DFT results

amorphous mixed oxide of indium, gallium and zinc in the atomic proportions 3:2:1, O atom (bonded to 1 In, 1 Ga and 2 Zn; to 1 Ga and 3 Zn without the defect; 2.42 Å from the defect) at an O vacancy with one H 3.5 Å away (charge -1; as H on metal; the missing O was bonded to 1 Ga and 3 Zn; the metals nearest to the vacant site are Zn at 1.5 Å, Ga at 1.7 Å, Zn at 2.0 Å, In at 3.3 Å and Ga at 3.5 Å) by r²SCAN (remark: not checked against measurements; a learned potential made the glass; metals trap two of the electrons, and in HSE06 such forms are almost never as stable as charge +1; without the cell's charged background, about 0.2 eV higher per unit of positive charge; with the core hole its sign may differ) => O 1s BE shift (initial state only) vs. mean O BE of the defect-free film -0.32 eV, initial-state contribution to the O 1s binding energy shift, referenced to the same atom with no defect present 0.00 eV
substitutional Re on the Ir site in amorphous Ir45Ta55, average over sites by r²SCAN (remark: not checked against measurements; a learned potential made the glass; only 2 sites gave a value; sites were chosen for an easy hop of the host's atom) => solute–vacancy binding energy for an adjacent Ir vacancy (positive = attraction) -0.06 eV, migration barrier into a neighboring Ir vacancy 1.00 eV
β-Si3N4 in P63/m, Ti on Si's site next to interstitial H, net spin 0 μB at charge -1 and 1 μB at charge -2 by DD-r2SCAN (remark: from an extrapolated curve; such barriers missed their lab check, and real ones can be far lower) => classical electron-capture energy barrier from the crossing of the configuration-coordinate curves, initial charge -1 0.43 eV
Zn0.67Mg0.33O in the flat-layer P6_3/mmc-type hexagonal structure (planarity imposed), cation sites 4.17% occupied by Zr and 4.17% vacant for charge neutrality, fully relaxed, single Zn28Mg16Zr2O48 SQS by PBEsol (remark: not checked against measurements) => a lattice parameter 3.454 Å, c-axis lattice parameter 4.397 Å
elementary step Ni(CO)4* → Ni(CO)3* + CO* on NiSi(111) (Ni/Si termination) precovered with 6.9 CO per nm², lateral cell area: 1.16 nm² by rev-vdW-DF2 (remark: this method missed its lab check on clean surfaces' barriers; the surface itself rearranges; the layer rearranges into a higher form than its reference, and a lower one may exist) => activation barrier relative to the adsorbed reactant 0.34 eV, transition-state energy referenced to the vapor-phase reactant -0.09 eV
adlayer of dmap on Al-terminated Ni2Al3(10-11), 1.93 nm² cell, dmap: 1-dimethylamino-2-propoxide by r2SCAN+rVV10//rev-vdW-DF2 (remark: not checked against measurements; a forced packing, past saturation) => mean formation energy per adsorbate at 4.7 per nm², referenced to CH4(g), H2O(g), NH3(g) and H2(g) 3.80 eV
amorphous In-Ga-Zn oxide (In:Ga:Zn = 2:1:2), 9 non-hydroxyl O atoms (those within 4 Å of the defect) at interstitial H (charge -1; as a hydroxyl; nearest metals Zn at 2.5 Å, In at 2.7 Å, In at 2.8 Å, In at 3.0 Å and Zn at 3.1 Å) by r²SCAN (remark: not checked against measurements; a learned potential made the glass; metals trap two of the electrons, and in HSE06 such forms are almost never as stable as charge +1; includes a lasting rearrangement of the glass; without the cell's charged background, about 0.2 eV higher per unit of positive charge) => average O 1s XPS binding-energy shift (initial-state approximation, referenced to the same atoms without the defect) -0.16 eV
TiN in Fm-3m, No. 225, Cd diffusing by the vacancy mechanism, substitutional on the Ti site, paired with V_Ti by RPBE on r2SCAN geometries (remark: the same calculation in r2SCAN missed its lab check) => diffusion activation energy at constant vacancy concentration 3.16 eV
amorphous mixed oxide of indium, gallium and zinc in the atomic proportions 3:1:1, O atom (bonded to 1 In and 2 Ga; 2.46 Å from the defect) at interstitial H (charge -1; as H on metal; nearest metals In at 1.7 Å, Ga at 2.4 Å, Ga at 2.9 Å, In at 2.9 Å and In at 3.2 Å) by HSE06 on r2SCAN geometries (remark: such values missed their lab check; a learned potential made the glass; usually not the lowest form at this charge) => ¹⁷O quadrupole coupling constant (C_Q) 5.79 MHz
m-ZrO2, (Ga_Zr + N_O) complex, charge +1, spin 1/2, on the O site with 3 Zr at a mean 2.09 Å, about C1 symmetry, nucleus: Zr with 7 O at 2.02 to 2.37 Å, 3.29 Å from the atom with the most spin by PBEsol on HSE06 geometries (remark: this charge is never the stable one) => e²qQ/h (⁹¹Zr) 37.7 MHz, net spin within the atom's Voronoi cell 0.011 electrons
amorphous In2O3, O atom (bonded to 3 In; 3.37 Å from the defect) at an O vacancy (charge 0; the missing O was bonded to 4 In; nearest metals In at 2.0 Å, In at 2.1 Å, In at 2.3 Å, In at 2.8 Å and In at 3.4 Å) by LAK on r2SCAN geometries (remark: such values missed their lab check; a learned potential made the glass; the structure isn't a minimum in HSE06; it may ionize in a larger cell) => ¹⁷O quadrupole coupling constant (C_Q) 3.30 MHz
Mg at the Σ19 (331)[1-10] symmetric tilt CSL boundary in fcc Al, Al-site substitution, solute areal density 2.88 nm⁻² by PBEsol + Landauer transport (remark: the same calculation in r2SCAN missed its lab check on pure metals' clean boundaries; may not be converged) => segregation-induced change in GB specific resistance 0.062 fΩ m², RA product 0.401 fΩ m², mean probability of electron backscattering at the interface 36.9 %, specific Landauer conductance (per unit area) 0.9206 ×10¹⁵ S/m²
amorphous mixed oxide of indium, gallium and zinc in the atomic proportions 1:3:6, O atom (bonded to 1 Ga and 3 Zn; 2.76 Å from the defect) at interstitial H (charge -1; as H on metal; nearest metals Zn at 1.7 Å, Ga at 1.7 Å, Zn at 2.5 Å, Zn at 2.9 Å and Zn at 3.1 Å) by r²SCAN (remark: such values missed their lab check; a learned potential made the glass; usually not the lowest form at this charge) => ¹⁷O quadrupole coupling constant (C_Q) -2.10 MHz, η (EFG) 0.60
reaction SiH2I2* → SiH2I* + I* on Ru/Si-terminated CsCl-type RuSi(110) with 6.2 CO per nm² preadsorbed, lateral cell area: 0.97 nm² by harmonic transition-state theory on rev-vdW-DF2 (remark: this method missed its lab check on clean surfaces' barriers; the saddle has no imaginary mode on a rigid slab) => log10 of the reverse rate constant in s⁻¹ at 300 °C, per site at unit coverages -7.0, log10(reaction probability per collision from the gas) at 300 °C, site blocking by the layer ignored -6.6
surface reaction cyclo[CH2CHCHCHCHCHCHCH](ads) → cyclo[CCHCH2CHCHCHCHCH](ads) + H(ads) on Rh(100) by r2SCAN+rVV10//rev-vdW-DF2 (remark: not checked against measurements) => energy change of the surface reaction, each species adsorbed on its own 0.16 eV
amorphous gallium-zinc oxide (2:1 Ga:Zn), O atom (bonded to 2 Ga and 2 Zn; 3.57 Å from the defect) at an O vacancy holding one H (charge +1; as H on metal; the missing O was bonded to 2 Ga and 2 Zn; nearest metals Ga at 2.2 Å, Zn at 2.4 Å, Ga at 2.4 Å, Zn at 2.6 Å and Ga at 3.5 Å) by HSE06 on r2SCAN geometries (remark: such values missed their lab check; a learned potential made the glass) => ¹⁷O quadrupole coupling constant (C_Q) -3.00 MHz
reaction of gaseous Mo(CO)6 with 4 Si2Cl6(g) to give solid MoSi2, 6 SiCl4(g) and 6 CO(g) by r2SCAN+rVV10//rev-vdW-DF2 (remark: this method missed its lab check, putting depositions too far uphill) => reaction energy from total electronic energies 3.15 eV, free energy of reaction, ΔGr, at 200 °C and a partial pressure of 1 bar for each gas -1.62 eV, free energy of reaction, ΔGr, at 300 °C and a partial pressure of 1 bar for each gas -2.52 eV, free energy of reaction, ΔGr, at 400 °C and a partial pressure of 1 bar for each gas -3.39 eV
CF2 adsorbed on AlN(10-10) with one OH on each top Al and one H on each top N, coverage 1.08 per nm², reacted: CHOF2 (with OH from the surface, on Al) by rev-vdW-DF2//r2SCAN+rVV10 (remark: not checked against measurements; the surface is metastable, as it has a lower form; other products may be lower) => reactive adsorption energy from the gas (negative if exothermic) -1.42 eV
amorphous In-Ga-Zn oxide (In:Ga:Zn = 1:1:2), O atom (bonded to 1 Ga and 2 Zn; 2.91 Å from the defect) at two interstitial H from a split H2 (charge 0; as one H on metal and a hydroxyl; the metals nearest to either H are Zn at 1.6 Å, Zn at 2.5 Å, In at 2.6 Å, In at 2.6 Å and In at 2.8 Å) by HSE06 on r2SCAN geometries (remark: such values missed their lab check; a learned potential made the glass) => ¹⁷O quadrupole coupling constant (C_Q) 5.65 MHz
hydroxylated α-Al2O3(0001), with 15.3 bridging OH per nm², band of the antisymmetric C-H stretch of CH2 bonded to two C (one mode per cell) at the reacting site after the step Ru(chd)(CO)3 → Ru(chd)(CO)2* + CO (chd = 1,3-cyclohexadiene), 1.4 nm² cell by PBEsol (remark: such values missed their lab check in r2SCAN+rVV10; the product may have lower forms) => band position (harmonic approximation) 2998 cm-1
NbSi2 in P6_222, No. 180, freestanding 0.78 nm thick membrane with (10-11) surface orientation, made, atomic layers: 20, termination: Si on both faces, as-cut spacing to next Si layer: 0.67 Å by PBEsol on rescaled r2SCAN geometries (remark: not checked against measurements; partly reconstructed from the ideal cut) => excess energy with respect to bulk at 0 K with diamond-cubic silicon as the reference for surplus atoms 0.515 eV/atom, nominal-area surface energy γ (0 K, excess atoms at the chemical potential of bulk Si in the diamond structure) 2.22 J/m²
bare (010) face of beta-Ga2O3, surface Ga atom (bonded to 3 O, and to N of the adsorbate; level with the adsorbate-free surface's top heavy atom) beside intact adsorbed SiMe3(NMe2), surface concentration Γ = 0.73 nm⁻² by PBEsol ΔSCF on r2SCAN+rVV10 geometries (remark: its lab check passed, but had no case like this; the surface is metastable, as it has a lower form) => binding energy offset of the gallium 2p3/2 photoemission peak from the substrate's own peak -0.13 eV
shorted MIM capacitor with a wurtzite AlN(0001) dielectric and V(111) electrodes, single-domain film of 8 cation layers, sharp interfaces, bcc V electrodes strained to the film lattice by LDA on r2SCAN+rVV10 geometries (remark: the same calculation in HSE06 missed its lab check; an electrode reconstructed) => electron barrier Φe at the interface with negative bound polarization charge 2.32 eV, n-type Schottky barrier with polarisation pointing towards the interface 2.02 eV, p-type SBH (polarization away from the interface) 1.99 eV, depth of the valence-band maximum below the electrode Fermi level (P toward the interface) 2.29 eV
adsorbate-free Si(100) with tilted dimers in a p(2×2) arrangement, gain peak (mostly the rock of CH3 bonded to N; the lower in wavenumber of 2 such) in the infrared difference spectrum (after less before, reacting groups only, field normal to the surface, 20 cm-1 line width) of the step HfCp(NMe2)3 → Hf(C5H5)(NMe2)2* + NMe2*, A_cell = 1.2 nm² by r2SCAN+rVV10 (remark: the product may have lower forms) => band position (harmonic approximation) 1063 cm-1
clean Ir(111) surface, surface Ir atom (bonded to 9 Ir, and to Ti of the adsorbate; level with the adsorbate-free surface's top heavy atom) beside intact adsorbed TiI4, surface concentration Γ = 0.98 nm⁻² by r2SCAN ΔSCF on r2SCAN+rVV10 geometries (remark: its lab check passed, but had no case like this; partly dissociated, with a bond stretched by over 18%; at best metastable, as a reacted form is lower) => binding energy of the Ir 4f7/2 photoemission line (zero at the Fermi level, calibrated using one measured line) 60.52 eV, binding energy offset of the iridium 4f7/2 photoemission peak from the substrate's own peak -0.28 eV, ΔBE_initial(Ir 4f7/2) vs. substrate peak -0.48 eV, final-state term of ΔEB(Ir 4f7/2) relative to the substrate peak 0.20 eV
gas-phase dissociative ionization e⁻ + V(NtBu)Cl3 → V(NtBu)Cl2⁺ + Cl + 2 e⁻ by r2SCAN-D4//ωB97X-D3(BJ) (remark: not checked against measurements) => thermodynamic threshold (T = 0 K) 12.05 eV
amorphous mixed oxide of indium, gallium and zinc in the atomic proportions 2:3:1, O atom (bonded to 2 In and 1 Ga; to 2 In, 1 Ga and 1 Zn without the defect; 2.85 Å from the defect) at an O vacancy (charge 0; the missing O was bonded to 2 In, 1 Ga and 1 Zn; nearest metals Zn at 1.4 Å, In at 1.8 Å, In at 2.3 Å, Ga at 2.7 Å and Ga at 3.8 Å) by LAK on r2SCAN geometries (remark: such values missed their lab check; a learned potential made the glass) => ¹⁷O quadrupole coupling constant (C_Q) 4.12 MHz
reaction Al(iPr-amd)* → Al* + iPr-amd* on Al/Cu-terminated θ-CuAl2(101), iPr-amd: N,N'-diisopropylacetamidinate by RPBE//rev-vdW-DF2 (remark: the saddle has no imaginary mode on a rigid slab; the surface itself rearranges) => activation barrier relative to the adsorbed reactant 0.82 eV
reactant complex of the gas-phase abstraction Ru(C2H5)Cp(CO)2 + F → Ru(CH3CH)Cp(CO)2 + HF, multiplicity: doublet by r2SCAN-D4//ωB97X-D3(BJ) (remark: not checked against measurements) => ΔH(298 K) relative to separated reactants -190.7 kJ mol⁻¹
amorphous InGaZnO4 of low density (5.24 g/cm³), In atom (bonded to 6 O; 3.39 Å from the defect) at an O vacancy with one H 2.1 Å away (charge -1; as H on metal; the missing O was bonded to 2 Ga and 1 Zn; the metals nearest to the vacant site are Ga at 1.4 Å, Ga at 1.4 Å, Zn at 1.9 Å, Ga at 3.8 Å and In at 3.8 Å) by LAK on r2SCAN geometries (remark: such values missed their lab check, which had only other elements; a learned potential made the glass; metals trap two of the electrons, and in HSE06 such forms are almost never as stable as charge +1) => ¹¹⁵In NQCC (C_Q) -128 MHz
the gas-phase ion-pair formation e⁻ + LaCl3(py) → LaCl2(py)⁺ (rearranged) + Cl⁻ + e⁻, py: pyridine by r2SCAN-D4//ωB97X-D3(BJ) (remark: not checked against measurements) => thermodynamic threshold (T = 0 K) 6.80 eV
amorphous-phase LaAlO3, reaction Al-O + CH3OH → Al-OCH3 + H-O of one molecule with one Al-O bond, at one 1.78 Å bond picked for a low transition state and for a low product, with the attacked Al bonded to 4 O, and the leaving O to 3 Al and 1 La at angles of 91°, 92° and 175° to the bond by r2SCAN+rVV10 (remark: this method missed its lab check on reaction energies; a learned potential made the glass; other bonds change too; the search is unsure in glasses with a metal; the attacked bond doesn't fully break) => ΔE_rxn (vs. free molecule + empty glass, negative = favourable) -0.63 eV